| crystal | symmetry | system | method | remark | work function [eV] |
|---|---|---|---|---|---|
| Ti₄TaN₄ | #87 | (100)-oriented surface, 10.0-Å-thick slab | HSE06 hybrid DFT | - | 2.84 |
| BaCa₃Pd | - | thin (101̄0)-oriented layer, about 14 Å thick, orientation given in the ordered crystal's axes, with lanthanum in place of the outermost barium | HSE06 hybrid DFT | - | 2.92 |
| Ta₂WC₃ | #139 | (001)-oriented surface, 13.2-Å-thick slab | MVS | doubtful | 3.69 |
| RhGe₄ | #152 | (101̄0)-oriented surface, 3.6-Å-thick slab | WC | - | 4.57 |
| TaMo5 | P-3m1 | (11-20) surface, 4.5 Å film | DFT (PBEsol) | - | 4.51 |
| Mg5Ni | P4/mmm | (110) surface, 6.6 Å film | MVS | - | 3.66 |
| Hf₆CuTe₂ | - | thin (101̄0)-oriented layer, ~13 Å thick, indexed on the ordered crystal's axes | r2SCAN meta-GGA | - | 3.75 |
| RhPdGa | #107 | (110)-oriented surface, 12.3-Å-thick slab | HSE06 hybrid DFT | - | 4.93 |